With r²SCAN+rVV10, we obtain for the reaction Ge-O-H* + LaCp3 → Ge-O-La(C5H5)2* + CpH (next cycle's ligand exchange; following O-H* + GeCl4 → O-GeCl3* + HCl and then O-GeCl3* + H2O → O-GeCl2(OH)* + HCl and then O-GeCl2(OH)* + H2O → O-GeCl(OH)2* + HCl and then O-GeCl(OH)2* + H2O → O-Ge(OH)3* + HCl; the grafted Ge is bonded to one O of the surface) on hydroxylated α-cristobalite SiO$_{2}$(101) (single silanols, 4.9 OH/nm²) (simulation box cross-sectional area: 1.63 nm2) a length of the newly formed La–O bond in the product of 2.18 angstrom.